Calculated properties

La$_2$Se$_3$ [Pnma] was studied in N12, where its computed E$_g$ equals 0.73 eV. When La2Se3 (I-43d) is measured, the band gap is 2.3 eV.